ZnAl4Sb4S (space group R3m), +3.38% shear strain between [0001] and [1-100] by PET-OMat-S (machine-learned potential) (remark: without LO-TO splitting) => highest Γ-point phonon frequency 421 1/cm
AlInP₂ (space group No. 156), at 4 GPa by r2SCAN => mean atomic volume 21.9 Å³ per atom
Mg2Zn5STe6 (space group R3m) by r2SCAN => hole effective mass mh* harmonically averaged over directions 0.297 m_e
Mn₂NbZr (space group No. 123) by PBEsol => density of electronic states g(E) within roughly 0.2 eV on either side of the Fermi level 0.817 states/eV per atom, mean Fermi speed 3.656 10⁵ m/s, spin polarisation near the Fermi level -18.68 %, isotropic shear modulus μ (Hill approximation) 74.26 GPa, isotropic Young's modulus in the Voigt–Reuss–Hill (VRH) scheme 197.8 GPa, elastic modulus C11 370.4 GPa